Simulation summary

## gas-phase proton-transfer reaction Ni(CH2CHCH2)2 + HI → Ni(CH2CHCH2)I + CH3CHCH2
ωB97X-D3(BJ) results
entropy of reaction at 298 K and 1 bar: 59.0 J/(mol K)
zero-point energy correction to the reaction enthalpy: 11.6 kJ/mol

## substitutional carbon (C_O) with additional hydrogen near the a-HfO2/a-InGaZn4O7 heterointerface, z = 0.2 Å into amorphous HfO2, with z = 0 at interface 1
r2SCAN results
remark: one site in one model; includes a wider rearrangement of the stack; the passivant doesn't stay bonded at the defect; not checked against measurements
binding energy Eb referenced to an isolated H atom, positive for a bound state, with the defect charge unchanged at +4: 1.16 eV
binding energy Eb referenced to an isolated H atom, positive for a bound state, with the defect charge unchanged at +3: 2.60 eV
binding energy Eb referenced to an isolated H atom, positive for a bound state, with the defect charge unchanged at +2: 2.31 eV
binding energy Eb referenced to an isolated H atom, positive for a bound state, with the defect charge unchanged at +1: 3.06 eV

## Ti2CN [I4_1/amd], La diffusion via vacancies, ordered compound, not a random alloy, X_Ti–V_Ti pair (X = migrating atom)
optB86b-vdW on r2SCAN geometries results
remark: the same calculation in r2SCAN missed its lab check
activation energy of diffusion at a fixed vacancy concentration: 3.79 eV

## clean W(110), ordered monolayer of the carboxylic acid C12H22O2 (R-COOH → RCOO* + ½ H2, R = undec-10-enyl), coverage 3.54 molecules nm⁻², 1 per surface cell
rev-vdW-DF2 results
remark: this kind of calculation missed its lab check; such tilts were far too large; a carboxylate has bent over, and binds through its carbon too
chain tilt angle from the surface normal: 53 deg

## amorphous InGaZnO_x (In/Ga/Zn molar ratio 5/1/6), O atom (of those within 4 Å) whose 1s level changes most at an O vacancy (charge 0)
r2SCAN with half a core hole results
remark: such values missed their lab check; a learned potential made the glass; some sites may ionize in a larger cell; some sites include a lasting rearrangement of the glass
arithmetic mean of the oxygen K-edge onsets of 26 sites (defined at 0.25 Mb, 1 eV spectral broadening, energy axis calibrated with the measured ZnO peak): 531.44 eV
lower end of the range of oxygen K-edge onsets across 26 sites (defined at 0.25 Mb, 1 eV spectral broadening, energy axis calibrated with the measured ZnO peak): 530.58 eV
photon energy at which the O K-edge absorption cross-section rises to 0.25 Mb (highest of 26 sites, 1 eV broadening, calibrated on the experimental ZnO peak): 532.40 eV
1σ spread in the O K-edge onset energy across 26 sites: 0.55 eV
mean O K-edge absorption threshold energy over the 3 sites coordinated to 1 Ga and 3 Zn (defined at 0.25 Mb, 1 eV broadening, energy axis calibrated on the measured ZnO peak): 532.18 eV
onset energy E_onset of the O K absorption edge at 0.25 Mb (average of the 3 sites with a first coordination shell of 2 In, 1 Ga and 1 Zn, 1 eV broadening, calibrated against the measured ZnO peak): 531.36 eV

## NH2/H-terminated GaN(10-10), with one NH2 per surface Ga and one H per surface N, reaction N-H* + Ga(NMe2)3 → N-Ga(NMe2)2* + HNMe2 (first ligand exchange), surface cell area 0.99 nm²
transition-state theory on ωB97M-V//r2SCAN+rVV10 results
remark: r2SCAN+rVV10 missed its lab check on barriers; the products lie above the transition state
log10 of the rate coefficient in s⁻¹ for crossing the barrier out of the adsorbed state at 100 °C: 1.7
log10 of the rate coefficient in s⁻¹ for crossing the barrier out of the adsorbed state at 200 °C: 4.1
log10 of the rate coefficient in s⁻¹ for crossing the barrier out of the adsorbed state at 300 °C: 5.7
log10 of the rate coefficient in s⁻¹ for crossing the barrier out of the adsorbed state at 400 °C: 6.8

## interstitial oxygen close to the interface of o-HfO2(100) with amorphous SiO2, 0.5 Å into amorphous SiO2 from interface 1, bonded to 1 Hf + 1 O at charge +1 and to 1 Hf + 1 Si at charge -2
HSE06 results
remark: one site in one model
total spin moment in charge state -1: 1 μ_B
shortest bond length of the O atom, to Si, charge state -1: 1.776 Å
IAO charge of the O atom, charge state -1: -0.51 e
largest atomic Hirshfeld spin population, on O, charge state -1: 0.79 μ_B

## LiF(100) facet, ligand transfer F* + Htfac → tfac* + HF (tfac = trifluoroacetylacetonate), which hands tfac to a top Li atom (originally bonded to 5 F), surface unit cell of 1.18 nm²
r2SCAN+rVV10 results
remark: the ligand ends on another atom
reaction ZPE change, ΔZPE_rxn (separated products minus separated reactants): -0.11 eV

## a-In2O3, O atom (neighbours In at 2.07 Å (which has 5 O), In at 2.19 Å (5 O), In at 2.24 Å (5 O), In at 2.46 Å (6 O); 2.88 Å from the defect) at an O vacancy holding one H (charge +1; as H on metal; the missing O was bonded to 4 In; nearest metals In at 2.2 Å, In at 2.3 Å, In at 2.3 Å, In at 2.6 Å and In at 3.9 Å)
r2SCAN ΔSCF results
remark: not checked against measurements; a learned potential made the glass; without the cell's charged background, about 0.2 eV higher per unit of positive charge
core-electron binding energy shift ΔCEBE of O 1s from the O mean in the defect-free film: 0.32 eV

## reaction Si2Cl6* → SiCl2SiCl3* + Cl* on Ni-terminated δ-Ni2Si(100) (axes b < a < c) precovered with 1.9 PF3 per nm², 1.05 nm² surface supercell
r2SCAN+rVV10//rev-vdW-DF2 results
remark: the same calculation in rev-vdW-DF2 missed its lab check on clean surfaces' barriers
energy barrier for the surface reaction from the adsorbed initial state: 0.38 eV

## bare alpha-quartz SiO2 (0001) with a siloxane (Si–O–Si) bridged termination, N atom (in C9H24HfN3; bonded to 2 C and Hf; one of 3 alike) of the adsorbed product of the step Hf(NEtMe)4 → Hf(NEtMe)3* + NEtMe*, areal coverage of 0.70 per square nanometer
PBEsol ΔSCF on r2SCAN+rVV10 geometries results
remark: not checked against measurements; the product may have lower forms
nitrogen 1s core-level shift (CLS) from the N site with 2 C and one Hf as nearest neighbours in an isolated Hf(NEtMe)4 molecule: 0.21 eV

## H-terminated Si(111) (one H per surface Si atom), one impact of a neutral 25 eV Ar atom, incident at 0° to the surface normal, trajectory 1.72 Å from H (height 1.5 Å above the top) and 1.72 Å from a top-level Si, 0 K slab, depth zero at the host's highest atom and increasing inward
r2SCAN molecular dynamics results
remark: one trajectory, not a mean
change in potential energy ΔU at t = 1.2 fs: -0.01 eV
change in potential energy ΔU at t = 7.1 fs: 0.09 eV
change in potential energy ΔU at t = 13 fs: 0.49 eV
change in potential energy ΔU at t = 19 fs: 1.29 eV
change in potential energy ΔU at t = 25.1 fs: 3.25 eV
change in potential energy ΔU at t = 31.4 fs: 6.99 eV

## monoclinic zirconia [P2_1/c], Ga on the Zr site, charge 0, spin 1/2, about C1 symmetry, nucleus: O with 1 Ga at 1.91 Å and 2 Zr at 2.03 to 2.15 Å, 2.74 Å from the atom with the most spin
HSE06 results
remark: a lower, rearranged state exists
smallest-magnitude principal value of the ¹⁷O hyperfine tensor: -0.04 MHz
intermediate-magnitude principal value of the ¹⁷O hyperfine tensor: 0.16 MHz
¹⁷O A-tensor eigenvalue of largest magnitude: -10.6 MHz
core correction A1c to the ¹⁷O Fermi-contact hyperfine coupling: 2.65 MHz

## amorphous In-Ga-Zn oxide (In:Ga:Zn = 2:1:3), H atom (neighbours In at 1.79 Å (which has 4 O), Zn at 1.84 Å (3 O); nearest O at 2.52 and 2.52 Å) at an O vacancy holding one H (charge -1; as H on metal; the missing O was bonded to 2 In and 2 Zn; nearest metals Zn at 1.7 Å, In at 1.8 Å, Zn at 2.0 Å, In at 2.4 Å and In at 3.5 Å)
LAK on r2SCAN geometries results
remark: such values missed their lab check, which had only other elements; a learned potential made the glass; it may ionize in a larger cell; metals trap two of the electrons, and in HSE06 such forms are almost never as stable as charge +1
quadrupolar coupling C_Q(²H): 0.058 MHz
EFG tensor asymmetry: 0.45

## silicon carbide (SiC) [P6_3mc], Sn replacing Si at an edge-type threading dislocation with an a-type Burgers vector, polytype 4H, 1/3⟨11-20⟩(1-100) slip system, ξ = [0001], minimum-energy core among those found, linear defect density of 1 per 10.1 Å
dielectric-dependent r2SCAN hybrid on r2SCAN geometries results
remark: the same calculation in r2SCAN missed its lab check in Si; may not be converged with the cell's size; a better reconstructed core would probably bind less
dislocation binding energy of the defect with charge 0, positive if attractive: 2.37 eV

## cobalt disilicide (CoSi2) [Fm-3m], Cr on the Co site, rich limits from the elemental reference phases or the onset of spontaneous vacancy formation, neglecting secondary compound phases
RPBE on r2SCAN geometries results
remark: not checked against measurements
solution energy of Cr under Co-rich conditions, relative to bulk Cr: 2.29 eV
solution energy of Cr under Si-rich conditions, relative to bulk Cr: 1.05 eV

## clean TiN(100) surface, Cl atom (bonded to Ti of the surface) of the adsorbed product of the step WCl5 → WCl4* + Cl*, areal coverage of 0.86 per square nanometer
r2SCAN ΔSCF on r2SCAN+rVV10 geometries results
remark: not checked against measurements; may be in another magnetic state; the product may have lower forms
BE(Cl 2p3/2) + Φ(adsorbate-free surface) − BE(Cl 2p3/2, Cl bonded to H in HCl gas): -6.83 eV
Cl 2p3/2 BE shift, initial-state part (adsorbate-free surface WF added, reference: Cl bonded to H in gas-phase HCl): -3.09 eV
electronic relaxation part of the work-function-corrected chlorine 2p3/2 XPS shift vs. Cl attached to H in HCl vapour (Φ of the adsorbate-free surface added): -3.74 eV

## acid hydrolysis of the In–O bond in the In2O3 cluster model InCl2(H2O)-OIn(OH)2(H2O) by aqueous H3O⁺, 1 M etchant, +3 explicit H2O, hydrolytic cleavage
ωB97M-V/C-PCM//B3LYP-D4 results
remark: this method missed its lab check; the change with temperature is unreliable; the metal has fewer neighbors than in many solids, so may react far more easily than its film; the metal may hold too few waters; ωB97M-V's barriers on metals are below measured ones; forms with a further bridge, which can be much lower, were left out
log10 of the reaction rate per bond in 1/s from the Eyring equation at 80 °C with 1 M etchant: 4.0
log10 of the reaction rate per bond in 1/s from the Eyring equation at 160 °C with 1 M etchant: 5.5

## aqueous-phase deprotonation step [Hf(C3H2O4)2(H2O)3] → [Hf(C3H2O4)2(OH)(H2O)2]⁻ + H⁺, ligand, in any protonation state: malonate
r2SCAN-D4/SMD//B3LYP-D4 with no outer waters and a literature proton hydration energy results
remark: the same calculation in ωB97M-V/SMD missed its lab check; the method's mean absolute error on like measurements is 4.0 log units
acid dissociation exponent at 25 °C: 0.0

## wurtzite zinc oxide [P6_3mc], In on the Zn site adjacent to an O-site vacancy, net magnetization 1 μB (q = +2), 0 μB (q = +1)
HISS results
remark: one charge is never the lowest (negative U); the pair isn't bound at some charges; such values missed their lab check
vertical luminescence energy for conduction-band electron capture, initial defect charge +2: 1.27 eV
vertical electron photoionization energy of the defect in charge state +1: 3.41 eV
vertical emission energy for recombination of a valence band hole with the defect in charge state +1: 0.06 eV
vertical photoionization energy for hole emission from charge state +2: 2.19 eV

## amorphous InGaZnO_x (In/Ga/Zn molar ratio 10/1/1), O atom (bonded to 4 In at 2.11 to 2.31 Å), undefected host, quenched structure no. 6
LAK on r2SCAN geometries results
remark: such values missed their lab check; a learned potential made the glass
nuclear quadrupole coupling constant C_Q of ¹⁷O: -2.03 MHz

## Σ9(221)[1-10] STGB in CsCl-type NiAl with Co substituted for Al, 1.35 at/nm² of solute
LDA + Landauer transport results
remark: the same calculation in r2SCAN missed its lab check on pure metals' clean boundaries; a lower structure may exist; what a magnetic solute adds depends strongly on the functional; may not be converged
increase in resistance-area product over the clean boundary: 0.1 fΩ m²
Sharvin-corrected specific resistance: 1.14 fΩ m²
mean electron reflection probability: 54.9 %
Landauer–Büttiker conductance per unit area: 0.4809 ×10¹⁵ S/m²

## an intermediate of the gas-phase ligand exchange TaH(CH3)3Cl + BH3 → TaH2(CH3)3 + BH2Cl, singlet, with both the old and the new bonds
ωB97X-D3(BJ) results
ΔS(298 K, 1 bar) relative to separated reactants: -159.1 J/(mol K)
Ta–B bond length (additional bond between the reactants): 2.38 Å
MBO of the extra Ta–B bond between the two reactants: 0.39
Ta–H bond length (additional bond between the reactants): 2.18 Å
MBO of the extra Ta–H bond between the two reactants: 0.22
Hirshfeld group charge Q of the atoms originating from the first reactant: 0.11 e

## amorphous GaZnO_x (Ga/Zn = 5/1), O atom (neighbours Ga at 1.81 Å (which has 4 O), Ga at 1.89 Å (5 O), Ga at 1.96 Å (5 O); 2.74 Å from the defect) at an O vacancy holding one H (charge +1; as H on metal; the missing O was bonded to 3 Ga; nearest metals Ga at 1.9 Å, Ga at 2.0 Å, Ga at 2.1 Å, Ga at 3.0 Å and Ga at 3.5 Å)
LAK ΔSCF on r2SCAN geometries results
remark: not checked against measurements; a learned potential made the glass; without the cell's charged background, about 0.2 eV higher per unit of positive charge
core-electron binding energy shift ΔCEBE of O 1s from the O mean in the defect-free film: -0.28 eV

## CH3NH2 adsorbed on η2-CuAl(001) terminated by Al and Cu (axes b < c < a)
r2SCAN+rVV10//rev-vdW-DF2 results
remark: the same calculation in rev-vdW-DF2 missed its lab check
adsorption energy E_ads (negative = bound): -1.47 eV
ΔE_form with CH4, NH3 and H2 gases as the energy reference: -0.32 eV

## a-Ga2O3, Ga atom (neighbours O at 1.87, 1.93, 1.93, 1.95 and 1.97 Å; nearest metal Ga at 2.86 Å), undefected host, quenched structure no. 8
r2SCAN ΔSCF results
remark: not checked against measurements; a learned potential made the glass
core-electron binding energy shift ΔCEBE of Ga 2p from the Ga mean in the defect-free film: -0.12 eV

## Ge–Si bond oxidation in GeH2(SiH3)-SiH3 (SiGe cluster model) by aqueous H2O2, 1 M etchant, +2 explicit H2O, multi-step oxidation
PBE0-D3(BJ)/SMD//B3LYP-D4 results
remark: this method missed its lab check; the change with temperature is unreliable; ωB97M-V's barriers for Ge and SiGe are far above those from measured etch rates
log10 of the reaction rate per bond in 1/s from the Eyring equation at 80 °C with 1 M etchant: -7.3

## CH3CH2I on C6H6-precovered Mo(110) (1.7 C6H6/nm²), 1.75 nm² surface supercell
r2SCAN+rVV10//rev-vdW-DF2 results
remark: the same calculation in rev-vdW-DF2 missed its lab check on clean surfaces; the clean surface's cell may differ in width
ΔΔE_ads vs. clean surface (positive = weaker binding): 0.14 eV

## (111)-oriented polar orthorhombic Hf0.5Zr0.5O2 (space group Pca2_1) between short-circuited (0001)-oriented ruthenium electrodes, 6 cation planes thick, ordered alloy, hcp Ru strained to fit the film, abrupt single-domain model, polarization counted from cubic fluorite, with V in place of all the outermost cations and 1/2 O added for each outermost cation at its top interface
RPBE on r2SCAN+rVV10 geometries results
remark: not checked against measurements; sensitive to spin; such voltages were far off in lab checks, mostly with the wrong sign
internal bias voltage at zero displacement field (top minus bottom electron barrier height): 0.30 V

## amorphous In-Zn oxide (In:Zn = 5:1), 60 In atoms, defect-free, quenched sample 4
r2SCAN with semicore states results
remark: such values missed their lab check, which had only other elements; a learned potential made the glass
mean absolute C_Q(¹¹⁵In) (all sites): 204 MHz
average magnitude of C_Q(¹¹⁵In) for the 3 In atoms bonded to 4 O: 274 MHz
average magnitude of C_Q(¹¹⁵In) for the 22 In atoms bonded to 5 O: 226 MHz
average magnitude of C_Q(¹¹⁵In) for the 35 In atoms bonded to 6 O: 183 MHz

## cuprite cuprous oxide, Mg on the Cu site adjacent to Na on the Cu site, charge +1, atom: Mg with 4 O at 1.96 to 2.07 Å, part of the defect
PBEsol ΔSCF on r2SCAN geometries results
remark: such values missed their lab check, which had only other elements; the frozen core may make Mg's shifts 10 to 20% too large
ΔEB(Mg 2p) relative to Mg_Cu (q = +1): -0.11 eV

## CH3C(O)2CHC(CH3)O adsorbed on Rh(100)
rev-vdW-DF2 results
net charge of the adsorbed species by Bader analysis: -1.21 e
ΔΦ_ads at an area of 1.16 nm² per adsorbate: -0.64 eV
highest unscaled harmonic adsorbate frequency ω_max: 3038 cm^-1